Calculated properties

DFT-r2SCAN gives cubic Al2 Pt1 (No. 225) (CaF2-type, tensile loading along [111] at a fixed hydrostatic tensile stress of 2 GPa, remaining stresses relaxed, σ and ε referenced to the hydrostatic state) (remark: past the first instability in r2SCAN) a Pt-Al bond length (most elongated bond of this type) under a tensile strain of 32.5% of 3.299 Å and a Pt-Al bond length (most elongated bond of this type) under a tensile strain of 35% of 3.388 Å.